DFT results

K2VS2F (P-3m1) by r2SCAN meta-GGA → shear modulus 29 GPa, Young's modulus 74 GPa